Computed values

Calculations on Cu5 La1 (space group F-43m) with HSE (remark: doubtful: it includes the strain energy of another functional's geometry) yield a formation energy per atom of -0.1 eV atom⁻¹. Experimentally, Cu5 La1 (P6/mmm) has a formation enthalpy of -75.7 kJ/mol (298 K). Calculations on Hf2TiInC (space group P4/mmm) with rev-vdW-DF2 (remark: doubtful: it includes the strain energy of another functional's geometry) yield a formation energy per atom of -0.6 eV atom⁻¹. With WC, we obtain for Be1 Cu1 F4 (space group P21/c) (remark: doubtful: it includes the strain energy of another functional's geometry) a formation energy per atom of -2.2 eV atom⁻¹. Calculations on Li3SbS4 (lithium thioantimonate) (space group I-42m) with HSE yield a formation energy per atom of -1.0 eV atom⁻¹. Calculations on Al1 Ti2 W1 (space group P4/mmm) with RPA@r2SCAN yield a formation energy per atom of -0.2 eV atom⁻¹. Calculations on Ba1 Cu2 O2 (space group I41/amd) with TM (remark: doubtful: it includes the strain energy of another functional's geometry) yield a formation energy per atom of -1.3 eV atom⁻¹. Calculations on C1 Hf3 Zr1 (space group Pm-3m) with HSE (remark: doubtful: it includes the strain energy of another functional's geometry) yield a formation energy per atom of -0.3 eV atom⁻¹. With r²SCAN, we obtain for Ti4TaCo3 (space group P4/mmm) a formation energy per atom of -0.2 eV atom⁻¹. With DFT-LDA, we obtain for Ti3Te (space group Pm-3n) a formation energy per atom of -0.4 eV atom⁻¹. With RPA@r2SCAN, we obtain for AlTaO4 (aluminium tantalate) (space group Cmmm) a formation energy per atom of -3.1 eV atom⁻¹. With GGA-PBEsol, we obtain for NbCoGa2 (space group P4/mmm) a formation energy per atom of -0.3 eV atom⁻¹. With r²SCAN, we obtain for As1 B6 P3 Sb2 (space group P1) a formation energy per atom of -0.1 eV atom⁻¹. With BEEF-vdW, we obtain for F6 Fr3 Sc1 (space group I4/m) a formation energy per atom of -3.4 eV atom⁻¹. With MS-B86bl, we obtain for Ga1 Pt1 Ti6 (space group Pm-3) a formation energy per atom of -0.5 eV atom⁻¹. With PET-OMat-S (machine-learned potential), we obtain for As3 Ga5 P2 (space group I-4m2) a formation energy per atom of -0.4 eV atom⁻¹. Calculations on Mg1 Se1 Te1 Zn1 (space group R3m) with GGA-PBEsol yield a formation energy per atom of -0.8 eV atom⁻¹. Calculations on Be1 S1 Se2 Zn2 (space group Imm2) with PET-OMat-S+D3(BJ) (machine-learned potential) yield a formation energy per atom of -0.8 eV atom⁻¹. With GGA-PBEsol, we obtain for In1 La1 S3 (space group Pnma) a formation energy per atom of -1.4 eV atom⁻¹. With GGA-PBEsol, we obtain for Pb1 Se2 Sr1 (space group R-3m) a formation energy per atom of -1.3 eV atom⁻¹. Calculations on P1 Se1 Y1 Zr1 (space group R3m) with r²SCAN yield a formation energy per atom of -1.7 eV atom⁻¹. With SevenNet-0 (machine-learned potential), we obtain for Ag1 Cu3 Sn2 Y4 (space group Cm) a formation energy per atom of -0.5 eV atom⁻¹. With r²SCAN, we obtain for As2 Ba1 Pt2 (space group I4/mmm) a formation energy per atom of -0.8 eV atom⁻¹. With vdW-DF-cx, we obtain for Ni2 Pd1 Sc6 Zn3 (space group Cmmm) (remark: doubtful: it includes the strain energy of another functional's geometry) a formation energy per atom of -0.5 eV atom⁻¹. With GGA-PBEsol, we obtain for Ge1 Nb1 Si3 W1 (space group Cm) a formation energy per atom of -0.4 eV atom⁻¹. Calculations on Ag2 Ba1 S2 Se2 Sn1 (space group C2) with DFT-LDA (remark: doubtful: it includes the strain energy of another functional's geometry) yield a formation energy per atom of -0.7 eV atom⁻¹. With WC, we obtain for As2 Ca1 Cu2 Sr1 (space group P-3m1) a formation energy per atom of -0.9 eV atom⁻¹. With vdW-DF3-opt2, we obtain for As1 P5 (space group Cm) a formation energy per atom of 0.0 eV atom⁻¹. Calculations on Ti2 W1 (space group C2/m) with HSE yield a formation energy per atom of 0.1 eV atom⁻¹. Calculations on Ge3 S1 Se2 (space group C2/c) with GGA-PBEsol yield a formation energy per atom of -0.2 eV atom⁻¹. With RPA@r2SCAN, we obtain for Cu2GaBS4 (space group I-4) a formation energy per atom of -0.7 eV atom⁻¹. With r2SCAN+rVV10, we obtain for Ag2 B1 Sc1 Se4 (space group I-4) (remark: doubtful: it includes the strain energy of another functional's geometry) a formation energy per atom of -0.6 eV atom⁻¹. Calculations on ScIn2S4Br (space group C2/m) with HSE yield a formation energy per atom of -1.0 eV atom⁻¹.